{"formula": "ScGe2", "sg": "Cmcm", "xc": "LDA", "volumetric mass density [g/cm3]": 6.11, "energy relative to competing phases [meV atom⁻¹]": -35, "DOS at the Fermi level [per eV per atom]": 0.36}
{"formula": "calcium oxide (CaO2)", "sg": "I4/mmm, No. 139", "xc": "r²SCAN", "volumetric mass density [g/cm3]": 3.33, "energy relative to competing phases [meV atom⁻¹]": 80, "atomisation energy per atom [eV atom⁻¹]": 4.67, "experiment": "density = 3.23 g/cm³"}
{"formula": "hafnium selenide (Hf2Se)", "sg": "P-3m1, No. 164", "xc": "r²SCAN", "volumetric mass density [g/cm3]": 11.50, "energy relative to competing phases [meV atom⁻¹]": 68, "atomisation energy per atom [eV atom⁻¹]": 5.95, "DOS at the Fermi level [per eV per atom]": 0.29}
{"formula": "Ca2Ti3O8", "sg": "C2/m", "xc": "r2SCAN+rVV10", "volumetric mass density [g/cm3]": 3.69, "energy relative to competing phases [meV atom⁻¹]": 19, "atomisation energy per atom [eV atom⁻¹]": 6.69}
{"formula": "niobium platinum silicide (NbPtSi)", "sg": "Pnma, No. 62", "xc": "r²SCAN", "volumetric mass density [g/cm3]": 11.52, "energy relative to competing phases [meV atom⁻¹]": -108, "atomisation energy per atom [eV atom⁻¹]": 6.46, "DOS at the Fermi level [per eV per atom]": 0.49}
{"formula": "Cu2HfGa intermetallic", "sg": "P6_3/mmc, No. 194", "xc": "PBEsol", "volumetric mass density [g/cm3]": 10.65, "energy relative to competing phases [meV atom⁻¹]": 12, "DOS at the Fermi level [per eV per atom]": 0.39}
{"formula": "uranium iron silicide (UFeSi)", "sg": "Pnma, No. 62", "xc": "r²SCAN", "volumetric mass density [g/cm3]": 10.77, "energy relative to competing phases [meV atom⁻¹]": -2, "atomisation energy per atom [eV atom⁻¹]": 5.29, "DOS at the Fermi level [per eV per atom]": 0.74}
{"formula": "LaY2Ni intermetallic", "sg": "Pnma, No. 62", "xc": "r²SCAN", "volumetric mass density [g/cm3]": 5.52, "energy relative to competing phases [meV atom⁻¹]": 5, "atomisation energy per atom [eV atom⁻¹]": 4.40, "DOS at the Fermi level [per eV per atom]": 0.66}
{"formula": "PdAg7 intermetallic", "sg": "Fm-3m, No. 225", "xc": "r²SCAN", "volumetric mass density [g/cm3]": 10.58, "energy relative to competing phases [meV atom⁻¹]": 0, "atomisation energy per atom [eV atom⁻¹]": 3.06, "DOS at the Fermi level [per eV per atom]": 0.22}
{"formula": "cesium indium oxide (Cs2In4O7)", "sg": "P-31m, No. 162", "xc": "r2SCAN+rVV10", "volumetric mass density [g/cm3]": 6.63, "energy relative to competing phases [meV atom⁻¹]": 18, "atomisation energy per atom [eV atom⁻¹]": 4.28}
{"formula": "CdGeO3 ilmenite", "xc": "r²SCAN", "volumetric mass density [g/cm3]": 6.83, "energy relative to competing phases [meV atom⁻¹]": 12, "atomisation energy per atom [eV atom⁻¹]": 4.33, "experiment": "CdGeO3 (diopside type, C2/c): density = 5.7 g/cm³ (direct density measurement)"}
{"formula": "lithium lead manganese oxide (Li4PbMnO6)", "sg": "C2/c, No. 15", "xc": "r2SCAN+U", "volumetric mass density [g/cm3]": 5.53, "energy relative to competing phases [meV atom⁻¹]": 31}